PET-MAD-S 1.6 (machine-learned potential) predicts that ordered InP₀.₂₅As₀.₇₅ [Pmm2] has a volume of 27.7 Å3/atom.
r2SCAN gives CuAgIn5Sn [P4mm] a cell parameter a of 3.190 Å, a length of lattice vector c of 17.89 Å, a mass density of 7.880 g/cm3, an avg. NN distance rNN of 2.993 Å, a minimum first-shell distance around Cu of 2.823 Å and a maximum distance from Cu to its first-shell neighbors of 2.826 Å.
Measurements on AgPt3 (Pm-3m) find a = 3.88 Å (γ, L1_2 (AuCu3 type), composition approximate). PBEsol gives L12 AgPt₃ [Pm-3m] a mass density of 18.80 g/cm3, an avg. NN distance rNN of 2.787 Å, a cell parameter a of 3.941 Å and an average Ag-site bond length (12 nearest neighbors) of 2.787 Å.
PBE+D3(BJ) gives ordered InSe₀.₅S₀.₅ [P-3m1] a cell parameter a of 3.945 Å, a length of lattice vector c of 16.39 Å, a mass density of 5.120 g/cm3, an avg. NN distance rNN of 2.592 Å, a minimum first-shell distance around S of 2.546 Å and a maximum distance from S to its first-shell neighbors of 2.546 Å.